Simulation summary

Compound; Symmetry; System; Theory; Remark; Result
bare a-HfO2; -; ligand transfer O* + TiF4 → O-TiF3* + F*, which hands F to a top Hf atom (originally bonded to 5 O), surface unit cell of 1.19 nm²; r2SCAN+rVV10; one patch of a glass that a learned potential made; "transition-state Bader charge of the reacting O atom -1.27 e; transition-state Bader charge of the reacting Hf atom 2.73 e; transition-state Bader charge of the reacting Ti atom 2.39 e; transition-state Bader charge of the reacting F atom -0.72 e"
O vacancy–NH complex near the amorphous SiO2/amorphous InGaZnO4 interface (model 2); -; z = 1.3 Å into amorphous InGaZnO4, with z = 0 at interface 2; HSE06; "one site in one model; includes a wider rearrangement of the stack; an unsure charge correction; its depth differs with its charge; this method missed its lab check"; (+3/+2) charge transition level above the VBM of amorphous InGaZnO4 1.40 eV
tantalum; Im-3m, No. 229; suspended (111)-oriented film, 0.48 nm in thickness,, 5 ML, T = 300 K, I ∥ [1-21]; RPBE on rescaled r2SCAN geometries; "not checked against measurements; functionals differ widely on its moments"; "ballistic conductance normalised to width 4.63 G₀/nm; Sharvin conductance per unit area 0.744 ×10¹⁵ S/m²; specific ballistic conductance (G/A) divided by its bulk value 0.438; electrical conductivity normalized to the bulk value for the same constant relaxation time 0.253"
gas-phase dissociative electron attachment e⁻ + AlMe3(NH3) → AlMe2(NH3) + CH3⁻; -; -; CCSD(T)//ωB97X-D3(BJ); not checked against measurements; thermochemical threshold at 0 K 3.61 eV
isolated neutral Se–Mo atom pair; -; lowest-energy electronic state found; scalar-relativistic r2SCAN; -; "highest occupied molecular orbital (HOMO) energy at r = 0.7 Å -3.84 eV; highest occupied molecular orbital (HOMO) energy at r = 0.8 Å -3.79 eV; highest occupied molecular orbital (HOMO) energy at r = 0.9 Å -3.77 eV; highest occupied molecular orbital (HOMO) energy at r = 1 Å -3.77 eV; highest occupied molecular orbital (HOMO) energy at r = 1.1 Å -3.60 eV; highest occupied molecular orbital (HOMO) energy at r = 1.2 Å -3.36 eV"
zinc-blende InP; F-43m; Co on In's site, charge -1, 3 unpaired electrons, no free-carrier scattering; HSE06 (partly with r2SCAN force constants) + T-matrix and Boltzmann transport; "the same calculation in r2SCAN missed its lab check on dopants that give free carriers; the defect's scattering is probably a little low; leaves out scattering by the defect's spin or reorientation"; "300 K lattice thermal conductivity at a defect density of 1E17 cm-3 71.6 W m⁻¹ K⁻¹; phonon heat conductivity for 1 × 10¹⁸ defects per cubic centimetre at 300 K 70.9 W m⁻¹ K⁻¹; lattice thermal conductivity at 300 K for a defect concentration of 1 × 10¹⁹ cm⁻³ 65.0 W m⁻¹ K⁻¹; lattice thermal conductivity (LTC) with 1 × 10^20 defects/cm^3 at T = 300 K 41.4 W m⁻¹ K⁻¹; phononic thermal conductivity at 300 K with 1 × 10²¹ defects per cubic centimetre 17.2 W m⁻¹ K⁻¹"
gas-phase reaction GaMe3(NH3) → GaMe3 + NH3; -; -; CCSD(T)//PBE0-D3(BJ); -; bond dissociation enthalpy (BDE) at 298 K 67.6 kJ/mol
aqueous cleavage of the B-O bond of [B(OH)F2-OSiH3]⁻ (a cluster model of borosilicate glass) by acid hydrolysis with H3O⁺; -; plus 3 explicit H2O, etchant conc. 1 M, proceeding directly with no adduct on a path other than the lowest found; LC-ωPBE-D3(BJ)/SMD//B3LYP-D4; this method missed its lab check; activation free energy at 25 °C (largest rise from the reactants or any earlier minimum) 79.0 kJ/mol
4H-silicon carbide; -; pair made of a H interstitial defect and a P-for-C substitution, 4H polytype, charge 0, on the C site with 4 Si at 1.89 Å, atom: C with 4 Si at 1.86 to 1.89 Å, 2.3 Å from the defect; r2SCAN ΔSCF; such values missed their lab check; "C 1s core-level shift relative to the same site in the perfect crystal -0.37 eV; C 1s XPS chemical shift vs. the mean of all carbon sites in the defect-free crystal -0.34 eV; initial-state contribution to the C 1s core-level shift relative to the same site in the perfect crystal -0.34 eV; ΔE_B(C 1s) due to final-state effects (vs. the same site in the pristine host) -0.03 eV"
surface obtained by adding 13.5 F atoms per nm² to pristine Si(100) with tilted dimers in p(2×2) order; -; one impact of a neutral 50 eV Ar atom, incident at 75° from the normal, on a line that passes 1.42 Å from F 0.9 Å above the top and 1.69 Å from F 0.3 Å above the top, slab at 0 K, depths below the host's highest atom, negative above it; r2SCAN molecular dynamics; one trajectory, not a mean; projectile depth at 149.1 fs -4.01 Å
diamond(111) with each topmost C atom bonded to one H atom; -; band of the C-H stretch of CH bonded to three C (5 modes per cell) at the reacting site before the step C-H* + MoO2Cl2 → C-MoO2Cl* + HCl, 0.9 nm² supercell; PBEsol; -; bond length averaged over the stretching bonds 1.116 Å
polar Pca2₁ phase of ZrO2 with 6.25 cat.% Ga and 6.25 cat.% Nb; -; no applied stress, one quasirandom Zr28Ga2Nb2O64 supercell, single-domain homogeneous reversal by way of the T phase (P4_2/nmc); r2SCAN+rVV10; -; "saddle-point volume per cation site 33.80 Å^3; computed electronic band gap (at the transition state) 3.7 eV"